First-principles data

| formula | system | method | remark | lg(A/s⁻¹) for the forward reaction of the adsorbed reactant, T = 250 °C | lg(k/s⁻¹) for the reaction starting from the adsorbed state, 250 °C |
|---|---|---|---|---|---|
| amorphous Si3N4 with 4.3 NH2 and 4.3 NH per nm² | reaction Hf(NEtMe)4 → HfC12H32N4* (in which the surface's N-Si bond parts; Hf(NEtMe)4 = tetrakis(ethylmethylamido)hafnium), 2.33 nm² cell, gas at 10 Pa | transition-state theory on r2SCAN+rVV10 | this method missed its lab check on sticking probabilities; its edge-sharing tetrahedra may be unusually reactive; one patch of a glass that a learned potential made; other bonds change too; the slab has a lower form; with estimated vibrations | 12.5 | -0.9 |